Calculated properties

| Formula | Symmetry | Method | Remark | Result |
|---|---|---|---|---|
| Mg2Mn2CrO8 | Cm | r2SCAN+U | - | mass density 4.01 g/cm³; formation energy with respect to competing phases 81 meV per atom |
| monoclinic cobalt diarsenide | - | r2SCAN | - | magnetic moment per atom 0.00 μB per atom |
| LiZnNiF6 | Cmmm | r2SCAN+U | - | volume per atom 10.7 Å³ per atom |
| LiSrBe3F9 | R3 | r2SCAN | - | magnetic moment per atom 0.00 μB per atom |
| CaLaIO6 | P-31c | PBE | - | volume per atom 15.1 Å³ per atom |
| CoMn2F6 | C2/c | r2SCAN+U | - | site magnetic moment (max.) 4.27 μ_B; μ0M 0.00 T; energy advantage of parallel spin alignment over the best alternative arrangement -14 meV per magnetic atom |
| Cu3Co2O8 | R3m | r2SCAN | - | enthalpy of formation -0.76 eV per atom |
| NaErO2 | R-3m | HSE06 | 4f levels left out | calculated VBM–CBM gap 6.05 eV |